When B replacing Si at the Σ5 (210)/[001] symmetric tilt GB in diamond-cubic Si (Si-site substitution at 3.6 Å from the boundary plane, charge 0, 0.99 nm² per solute atom) is calculated with r²SCAN (remark: not checked against measurements; a carrier is delocalized, so it depends on the cell's size), the dopant or impurity segregation energy, bulk Si substitutional site as zero (negative if trapped) is 0.05 eV.